Computed values

| formula | symmetry | theory | transverse wave speed c_T in a polycrystalline solid [km s⁻¹] | elastic-constant Debye temperature T_D [K] |
|---|---|---|---|---|
| Pd4Cu2InSn | Cmmm | SevenNet-0 (machine-learned potential) | 1.580 | 213.0 |